Simulation summary

According to GGA-PBEsol, Fe2CoB2 in P4/mbm has an average volume per atom of 8 Å^3/atom. According to HSE, a neutral rhenium vacancy (4-fold site) in ordered MoReS2.5Te1.5 in Pm (48-site supercell, all Δμ = 0 relative to the elemental phases) (remark: doubtful: it includes the strain energy of another functional's geometry) has an E_f of 1.7 eV.